First-principles data

crystal, space group, case, theory, remark, result
reaction NiCp2* → Ni(Cp)* + (Cp)* on Ni/Si-terminated NiSi(111) precovered with 2.6 N(CH3)2 per nm², -, surface cell area 1.54 nm², r2SCAN+rVV10//rev-vdW-DF2, "the same calculation in rev-vdW-DF2 missed its lab check on clean surfaces' barriers; only an estimate, as no saddle converged; the clean surface's value is doubtful", "ΔE_a,app (covered − clean), with gas-phase reference states 0.50 eV"
interstitial O near the interface of monoclinic HfO2(001) on amorphous SiO2, -, "0.1 Å into the monoclinic HfO2 from interface 1, bonded to 1 O at charge +2, bonded to 2 Si at charge -2, Fermi level at the VBM of monoclinic HfO2, against O2 molecules", HISS, one site in one model; includes a wider rearrangement of the stack; the defect moves or rebonds away from this site; not converged with the cell's size; not checked against measurements, formation energy (q = 0) 1.11 eV
"bare Ge(100), with buckled dimers (p(2×2))", -, "reaction SiH2Cl2 → SiH2Cl* + Cl* (dissociative adsorption), 1.28 nm² cell", rev-vdW-DF2//r2SCAN+rVV10, r2SCAN+rVV10 missed its lab check on barriers; a barrierless path may exist, "activation barrier relative to the adsorbed state 0.30 eV; saddle-point energy relative to the separated reactants -0.09 eV; reverse barrier height E_b,rev 1.05 eV; energetic span of the reaction path (largest rise from any state to a later one) 0.30 eV"
orthorhombic PdSi, "Pnma, no. 62", "freestanding NW (wire axis ∥ [001], D = 0.86 nm), wire stoichiometry Pd12Si12, 24 atoms in the 1D unit cell, temperature 300 K, axial current flow", r2SCAN meta-GGA, not checked against measurements; partly reconstructed from the ideal cut, conductance in the ballistic limit 2.11 G₀; ballistic conductance normalised to cross-sectional area 0.283 ×10¹⁵ S/m²; specific ballistic conductance (G/A) divided by its bulk value 0.618; fraction of bulk conductivity at the same constant scattering time 0.295
the reaction BF3* → BF2* + F* on Pt(111), -, -, harmonic transition-state theory on RPBE//rev-vdW-DF2, -, "log₁₀(k_−1/s⁻¹), reverse step, per site with θ = 1 for each reacting adsorbate, T = 300 °C 10.5; log10 of the reactive sticking probability at 300 °C -18.7"
the gas-phase abstraction B(CH3)3 + F → B(CH2)(CH3)2 + HF, -, -, PW6B95-D3(BJ)//ωB97X-D3(BJ), -, enthalpy change from reactants to products at 298 K -159.8 kJ/mol
a-InGaZnO (In:Ga:Zn = 1:4:1), -, "In atom (neighbours O at 2.01, 2.05, 2.07 and 2.08 Å; nearest metal Ga at 3.16 Å; 3.41 Å from the defect) at an O vacancy holding one H (charge 0; as H on metal; the missing O was bonded to 3 Ga; nearest metals Ga at 1.8 Å, Ga at 2.1 Å, Ga at 2.3 Å, Zn at 2.8 Å and Ga at 3.1 Å)", LAK on r2SCAN geometries, not checked against measurements; a learned potential made the glass; the isotropic part lacks core polarization; this form is never the stable one in HSE06, a_iso(¹¹⁵In) 112 MHz; principal ¹¹⁵In hyperfine coupling constant of least magnitude 110 MHz; ¹¹⁵In A-tensor principal value (middle by absolute value) 110 MHz; strongest principal hyperfine coupling to the indium-115 nucleus 116 MHz
AlBrCl* → AlBr* + Cl* step on Al-terminated D0₂₃-ZrAl3(110), -, -, optB88-vdW//rev-vdW-DF2, this method puts whole depositions too far uphill, reaction energy for separately adsorbed reactants and products 0.12 eV
single interstitial Sn atom in a-Si2N2O, -, "charge q = 0, average of all cells", r2SCAN meta-GGA, a learned potential made the glass; an electronic state is unsure, Bader charge of Sn at the migration saddle point 0.68 e; net spin moment at the migration saddle point 0.0 Bohr magnetons; first-neighbor distance of Sn at the saddle point for migration 2.17 angstrom; strain energy of the glass at the transition state of migration 5.25 eV
α-cristobalite SiO2(101) with a single-silanol surface concentration of 4.9 × 10¹⁴ cm⁻², -, "reaction O-AlEt2* + N2H4 → O-AlEt(NHNH2)* + C2H6 (co-reactant's ligand exchange; following O-H* + AlEt3 → O-AlEt2* + C2H6; the grafted Al is bonded to one O and one OH of the surface), 1.63 nm² supercell", RPBE//r2SCAN+rVV10, r2SCAN+rVV10 missed its lab check on barriers, energy barrier relative to the adsorbed reactants 0.94 eV; relative energy of the TS (separated reactants = 0) 0.16 eV; reverse barrier from the adsorbed products 0.62 eV
first intermediate species in the mechanism by which OH⁻ splits the Si–O linkage of Si(OH)F2–OSiH3 (a molecular cluster model of SiO2) in water, -, "6 further explicit waters, etchant at 1 mol/L, associative path; at this point: adduct", ωB97M-V/SMD//B3LYP-D4, -, Si–O(leaving group) Wiberg bond index 0.67; IAO partial charge of the central Si 1.93 e; net atomic charge of the leaving O from IAO population analysis -1.03 e
outward diffusion of S at the stepped Rh(211) surface, -, "1.4 S atoms/nm², from its most stable site up to 2.15 Å deep to that on the surface", rev-vdW-DF2, not checked against measurements; a host atom moved far off its site; the saddle leads to a state with a displaced host atom, ZPE-uncorrected overall barrier 0.23 eV
the reaction MoOBr3* → MoBr3* + O* on Si-terminated hexagonal MoSi2(10-11), -, -, r2SCAN+rVV10//rev-vdW-DF2, this method puts whole depositions too far uphill; the surface itself rearranges, reaction energy for separately adsorbed reactants and products -0.22 eV
the gas-phase ligand exchange TaH3F2 + BH3 → TaH4F + BH2F, -, -, CCSD(T)//ωB97X-D3(BJ), not checked against measurements, enthalpy change from reactants to products at 298 K 88.9 kJ/mol
"carbon-doped polar orthorhombic HfO2 (space group Pca2_1), C on 3.12% of anion sites, compensating V_O on 3.12% of O sites", -, "polar–spacer layer exchange pathway, uniform ferroelectric switching in a Hf32C2O60 supercell at zero stress", r2SCAN meta-GGA, not checked against measurements; an electronic state is unsure, "ΔE between final and initial polarization states, E_final − E_initial, with dopants kept on their original sites 36.5 meV per formula unit; ferroelectric polarization P_s along c, half of the total reversal 2P_s 43.8 μC/cm²"
"hydroxylated anatase TiO2(001), with 4.7 terminal OH per nm²", -, "surface Ti atom (bonded to 6 O; 1.5 Å below the adsorbate-free surface's top heavy atom) beside intact adsorbed SiCl4, coverage 0.78 per nm²", r2SCAN on r2SCAN+rVV10 geometries, "the real surface's full reconstruction is left out; less sure, as electrons probably drifted into a level that the hole pulls down", Bader charge of Ti with the core hole (hole charge included) 2.14 e
a-InGaZnO (In:Ga:Zn = 5:1:6), -, "O atom (bonded to 4 In; 3.09 Å from the defect) at an O vacancy holding one H (charge +1; as H on metal; the missing O was bonded to 2 In and 2 Zn; nearest metals Zn at 1.7 Å, In at 2.0 Å, In at 2.6 Å, Zn at 2.8 Å and Zn at 3.0 Å)", r2SCAN meta-GGA, "not checked against measurements; a learned potential made the glass; without the cell's charged background, about 0.2 eV higher per unit of positive charge; with the core hole its sign may differ", initial-state ΔBE(O 1s) vs. the O mean in the defect-free film -0.14 eV; defect-induced initial-state shift in the O 1s binding energy of the same atom 0.07 eV
cubic CaF2, "Fm-3m, no. 225", "lanthanum incorporated on the calcium sublattice (La_Ca), total magnetic moment 1 μB for q = 0 and 0 μB for q = -1, metastable configuration at q = -1", HSE06 hybrid DFT, -, configuration-coordinate difference ΔQ between the q = 0 and q = -1 equilibrium geometries 2.20 amu^½ Å; largest atomic displacement between the 0 and -1 charge states 0.12 angstrom
non-crystalline Ga-Zn oxide of metal composition Ga:Zn = 5:1, -, "O atom (bonded to 3 Ga and 1 Zn at 1.89 to 2.27 Å), quenched, defect-free, sample ID 7", r2SCAN meta-GGA, such values missed their lab check; a learned potential made the glass, C_Q(¹⁷O) 4.26 MHz; EFG tensor asymmetry 0.46
amorphous InGaZnO4 with 6.9 OH per nm², -, "N atom (bonded to 2 C and Hf; one of 2 alike) of intact adsorbed HfCp(NMe2)3, coverage 0.86 per nm²", r2SCAN ΔSCF on r2SCAN+rVV10 geometries, "not checked against measurements; one small patch, and a learned potential made the glass; the surface is metastable, as it has a lower form", "core-level shift of N 1s, referenced to N bonded to 2 C and Hf in isolated HfCp(NMe2)3, mean of 3 such atoms -0.31 eV; ΔBE_initial(N 1s) vs. N bonded to 2 C and Hf in gas-phase HfCp(NMe2)3, 3-atom mean 0.55 eV; screening contribution to the N 1s binding-energy shift relative to N bonded to 2 C and Hf in cyclopentadienyltris(dimethylamido)hafnium vapour, averaged over 3 such atoms -0.86 eV"
non-crystalline In-Ga oxide of metal composition In:Ga = 3:1, -, "O atom (neighbours In at 2.08 Å (which has 4 O), In at 2.09 Å (4 O), In at 2.18 Å (6 O); 2.89 Å from the defect) at an O vacancy with one H 3.4 Å away (charge 0; as H on metal; the missing O was bonded to 2 In and 1 Ga; the metals nearest to the vacant site are In at 2.0 Å, In at 2.1 Å, In at 3.4 Å, In at 3.5 Å and In at 3.7 Å)", LAK on r2SCAN geometries, a learned potential made the glass; this form is never the stable one in HSE06, s-channel spin population in the atom's projector augmented-wave sphere 0.011 electrons; p component of the local spin magnetization in the PAW sphere 0.131 electrons
cleavage of Si2H6* to 2 SiH3* on Si-terminated Mo3Si(110) at 3.7 PF3 nm⁻² precoverage, -, surface cell area 1.35 nm², harmonic transition-state theory on optB88-vdW//rev-vdW-DF2, "the same calculation in rev-vdW-DF2 missed its lab check on clean surfaces' barriers; the layer rearranges into a higher form than its reference, and a lower one may exist; the saddle is mainly another motion than the bond's breaking", "200 °C forward rate constant, log10(k/s⁻¹) 10.7; 300 °C forward rate constant, log10(k/s⁻¹) 11.0; 400 °C forward rate constant, log10(k/s⁻¹) 11.2; log₁₀(k_−1/s⁻¹), reverse step, per site with θ = 1 for each reacting adsorbate, T = 300 °C 7.6; log10 of the reactive uptake coefficient at 300 °C, excluding site blocking by the layer -0.1"
a free-standing (110) film of 4 cation layers cut from rutile (P42/mnm) GeO2, -, "2×1 cell, with 4 HF taken up on each face per 36 Å² cell", one-shot HSE06 on r2SCAN+rVV10 orbitals and geometries, not checked against measurements; some molecules are loosely bound and turn easily; sensitive to the arrangement of H; the k-mesh can miss a band edge, IP (average of both sides) 9.54 eV; E_ea averaged over the two sides 5.36 eV; theoretical electronic band gap (counting any surface states) 4.2 eV
MgZn7Se8, F-43m, "Gd on Mg's site, an ordered alloy", r2SCAN with HSE06 band edges + a hydrogenic model with r2SCAN's band mass, the host's gap may be too narrow; this method missed its lab check; 4f levels left out, (+/0) donor level above the valence band 2.47 eV; (+/0) donor level below the conduction band 0.02 eV
"SiH4* ⟶ SiH3* + H* on a 15.8 nm⁻² Si-precovered, Si-terminated PtSi(011) surface (b < a < c)", -, surface cell area 1.58 nm², RPBE//rev-vdW-DF2, not checked against measurements; the surface itself rearranges; the layer rearranges into a lower form than its reference; an adsorbed state may be short-lived; the search may have missed a lower arrangement of the layer, reaction energy for separately adsorbed reactants and products -1.09 eV
4H-SiC, "P6_3mc, no. 186", "defect pair of vanadium incorporated on the silicon sublattice and the carbon vacancy, 4H polytype, charge +2, spin 1/2, on the hexagonal site of C and the quasi-cubic site of Si, about Cs symmetry, nucleus: Si with 3 C at 1.84 to 1.86 Å, 2.94 Å from the atom with the most spin", HSE06 hybrid DFT, -, local spin population from Voronoi analysis -0.010 electrons; net s-electron spin within the atom's projector augmented-wave sphere -0.002 electrons; integrated p spin density inside the atomic PAW sphere -0.006 electrons; N_d↑ − N_d↓ in the atom's PAW sphere 0.001 electrons
reaction Ru(EtCp)(dmpd)* → Ru(EtCp)* + dmpd* on Ru(10-15) precovered with 1.2 (EtCp) per nm², -, "1.69 nm² cell, dmpd: 2,4-dimethylpentadienyl", harmonic transition-state theory on RPBE//rev-vdW-DF2, "may be too fast, as any rise to the separated fragments isn't counted", "200 °C forward rate constant, log10(k/s⁻¹) 11.4; 300 °C forward rate constant, log10(k/s⁻¹) 11.6; 400 °C forward rate constant, log10(k/s⁻¹) 11.8; log10 of the reactive uptake coefficient at 300 °C, excluding site blocking by the layer -0.3"
V_O defect in the interface region of a-ZrO2 on a-SiO2, -, "z = 4.0 Å into a-ZrO2 (z = 0 at interface 2), bonding neighbors: 3 Zr", TASK, one site in one model; a nearby site is lower; a lower state of another sort isn't counted; a lower structure may be missing; the same calculation in HSE06 missed its lab check, effective Hubbard correlation energy U of the defect at charge +1 0.57 eV
subsurface interstitial Cl under the Co/Si-terminated CoSi(100) surface, -, "1.3 Cl atoms/nm², most stable site 2.15 to 4.3 Å deep", RPBE on rescaled rev-vdW-DF2 geometries, "the same calculation in rev-vdW-DF2 missed its lab check on pure metals; metastable, as a structure with a displaced host atom lies over 1 eV lower", energy referenced to chlorine adsorbed on the surface 9.64 eV
amorphous SiO2 on β-Ga2O3(-201), -, "interstitial H (charge -1; 1.1 Å into the β-Ga2O3 from the interface; nearest its centre are H at 0.0 Å, Ga at 1.6 Å and Ga at 2.1 Å) in a stack", PBEsol on HSE06 geometries, atoms' shifts narrowly missed their lab check; one small model of the interface; includes a wider rearrangement of the stack; a lower structure may be missing, "defect-induced initial-state O 1s binding-energy shift for one atom 3.2 Å from the defect center (lower-valued of 2 site types at that distance) -0.30 eV; defect-induced O 1s XPS binding energy shift in the initial-state approximation for the one atom of the higher-valued of 2 types located 3.2 Å from the center of the defect -0.18 eV; defect-induced Si 2p core-level binding-energy shift without final-state effects, for an individual atom 3.2 Å from the defect centre -0.61 eV"
WPt2, Immm, "averaged over orientations, single crystal with fully diffuse surfaces", RPBE + a Boltzmann size-effect model, not checked against measurements; its bulk resistivity comes from a calculation that missed its lab check, resistivity at 295 K for a film thickness of 5 nm 37.5 μΩ·cm; resistivity at 295 K for a film thickness of 10 nm 30.7 μΩ·cm; resistivity at 295 K for a film thickness of 20 nm 27.1 μΩ·cm; resistivity at 295 K for a film thickness of 50 nm 25.1 μΩ·cm
zincite (ZnO), -, "defect pair of nitrogen incorporated on the oxygen sublattice and the zinc vacancy (N_O–V_Zn), charge -2, Cs symmetry, local vibrational mode: the 2nd highest of 3, mainly a stretch of Zn-N", RPBE at r2SCAN's lattice, "its lab check passed, but had no case like this", harmonic wavenumber 641 cm-1